Simulation summary

rock salt magnesium oxide, Zr-on-Mg substitution, charge state +1, 1 unpaired electron, free-carrier scattering neglected, defect concentration 1 × 10²⁰ cm⁻³ | PBEsol (partly with r²SCAN force constants) + T-matrix and Boltzmann transport (remark: the same calculation in r2SCAN missed its lab check on dopants that give free carriers; leaves out scattering by the defect's spin or reorientation; sensitive to a small gap between the defect's levels) | average phonon-defect scattering rate at 2 THz due to the mass difference only 1.1 ns⁻¹ | average phonon-defect scattering rate at 3 THz due to the mass difference only 10 ns⁻¹ | average phonon-defect scattering rate at 4 THz due to the mass difference only 110 ns⁻¹ | average phonon-defect scattering rate at 6 THz due to the mass difference only 95 ns⁻¹ | average phonon-defect scattering rate at 8 THz due to the mass difference only 28 ns⁻¹ | average phonon-defect scattering rate at 12 THz due to the mass difference only 19 ns⁻¹
BN (F-43m), interstitial Zn, charge +2 | HSE06 (partly with r²SCAN force constants) + T-matrix (remark: not checked against measurements; the defect's scattering is probably a little low; a charged defect's resonance can depend on the cell's size; from a small supercell, whose images affect the defect strongly) | first (lowest) phonon-scattering resonance frequency, from phase shifts, whether sharp or broad 4.9 THz
amorphous In-Ga-Zn oxide (In:Ga:Zn = 2:3:1), Zn atom (bonded to 4 O; 1.75 Å from the defect) at an O vacancy with one H 4.2 Å away (charge -1; as H on metal; the missing O was bonded to 2 In and 2 Ga; the metals nearest to the vacant site are In at 1.6 Å, Zn at 1.8 Å, Ga at 1.9 Å, Ga at 3.1 Å and Ga at 3.6 Å) | LAK on r²SCAN geometries (remark: such values missed their lab check; a learned potential made the glass; it may ionize in a larger cell; metals trap two of the electrons, and in HSE06 such forms are almost never as stable as charge +1) | nuclear quadrupole coupling constant C_Q of ⁶⁷Zn -15.4 MHz
alpha-quartz silica, Li interstitial defect neighboring a C-on-O substitution, spin state with total moment 0 μB for defect charge +3 and 1 μB for defect charge +2 | DFT-r2SCAN (remark: the same atoms are lower as another defect; one charge is never the lowest (negative U); the pair isn't bound at some charges; an unsure charge correction; this method missed its lab check) | (3+/2+) CTL above the VBM 0.58 eV | (3+/2+) CTL below the CBM 6.03 eV